Calculated properties

a free-standing (101) film of 5 cation layers cut from polar orthorhombic (Pmn21) HfO2, indexed on a 3.4 × 5.1 × 3.8 Å cell, bare, faces named by its polarization as cut by r2SCAN+rVV10 (remark: not checked against measurements; the film left that phase as it relaxed, and what it became depends on the search) -> excess stress per surface in the direction of the 5.09 Å cell edge (positive values tensile) 2.15 N/m, excess stress per surface transverse to the 5.09 Å cell edge (positive values tensile) 2.84 N/m, absolute excess shear stress per surface along the 5.09 Å lattice vector 0.71 N/m
a-SiO2 (4.1 OH/nm²), band of the skeletal bend at CH bonded to two C and Hf (mixed with the bend of CH bonded to two C and Hf; skeletal bend at Hf bonded to five C, N and two O; 2 modes per cell) at the reacting site after the step O-H* + O-Hf(C5H5)(NMe2)2* → (O)2Hf(C5H5)(NMe2)* + HNMe2 (earlier: HfCp(NMe2)3 binds at O-H and loses NMe2 as HNMe2), 1.5 nm² cell by r2SCAN+rVV10 (remark: one small patch, and a learned potential made the glass; the product may have lower forms) -> contribution of the assigned motion to the band 51 %
amorphous mixed oxide of indium, gallium and zinc in the atomic proportions 3:1:2, Zn atom (bonded to 5 O at 1.94 to 2.49 Å), defect-free, quenched sample 6 by HSE06 on r2SCAN geometries (remark: such values missed their lab check; a learned potential made the glass) -> ⁶⁷Zn NMR quadrupolar coupling parameter C_Q -14.3 MHz
amorphous Ga-Zn-O with Ga:Zn = 5:1, O atom (neighbours Ga at 1.88 Å (which has 5 O), Ga at 1.88 Å (4 O), Ga at 1.97 Å (5 O)), defect-free, quenched sample 1 by LAK ΔSCF on r2SCAN geometries (remark: not checked against measurements; a learned potential made the glass) -> E_B(O 1s) − ⟨E_B(O 1s, defect-free film)⟩ 0.32 eV
molecular N2 at an interstitial site in a-In-Ga-O (In:Ga atomic ratio 2:1), at a site beside a void where it rests at charge 0 as an N2 molecule, with N bonded to no metal, and N bonded to no metal, Fermi level at the conduction band minimum, against N2 gas by HSE06 (relaxed in HSE06) (remark: a learned potential made the glass; not checked against measurements; without dispersion; one site in one model) -> defect formation energy E^f[X^q] for q = 0 1.96 eV
Gd,Sc-codoped polar orthorhombic (Pca2_1) HfO2 with Gd on 3.12% and Sc on 3.12% of the cation sites and compensating vacancies on 1.56% of the O sites, stress-free, one quasi-random Hf30GdScO63 cell by r2SCAN+rVV10 -> direction-averaged clamped-strain static permittivity 20.9, static dielectric tensor component ε_11 at fixed strain, with 1 along the long axis a 18.6, constant-strain static dielectric constant, b-axis component 22.3, κ along the polar axis c (static, fixed strain) 21.7
clean W(110) surface, reaction [C4H7O]* + HfI4 → I* + [C4H7O]HfI3* at a full inhibitor layer of butanal (bound by butanal → C4H7O* + ½ H2; 4.0 per nm²), 1.48 nm² cell by rev-vdW-DF2//r2SCAN+rVV10 (remark: not checked against measurements; the top may be a constrained point on the way into the layer) -> transition-state energy referenced to the reactants at infinite separation 0.13 eV
aqueous complex formation ([Fe(CN)(H2O)5]^2+ + CN^- = [Fe(CN)2(H2O)4]^+ + H2O), ligand, in any protonation state: cyanide by LC-ωPBE-D3(BJ)/SMD//B3LYP-D4 with no outer waters (remark: the same calculation in ωB97M-V/SMD missed its lab check; the method's mean absolute error on like measurements is 8.8 log units) -> log₁₀ K_bind (25 °C) 13.5